C in Fd-3m, Sr on C's site, charge +1, 3 unpaired electrons by DFT-PBEsol (remark: from a small supercell, whose images affect the defect strongly) -> on-site force constant of Sr along the softest direction 24.1 eV/Å², on-site force constant of Sr along the intermediate principal axis 33.1 eV/Å², Sr self-force constant along the stiffest principal axis 33.8 eV/Å²